Computed values

- GaAlPt₅Y (No. 42): SOGGA11 (remark: doubtful: it includes the strain energy of another functional's geometry) energy of mixing from YPt5Al2 and YPt5Ga2 in the I4/mmm structure 1.450 meV/atom